Calculated properties

At the HSE06 level, the delafossite LaCuO2(11-20) surface (R-3m, No. 166) (thickness t = 9.6 Å) shows a calculated E_gap of 3.25 eV. According to PBE, a neutral yttrium antisite on the aluminum site in YAl2N3 (yttrium aluminum nitride) (P-3m1, No. 164) (24-atom simulation cell) has an average outward breathing displacement of the defect's nearest neighbours of 0.128 Å and a largest displacement of a host atom of 0.158 Å.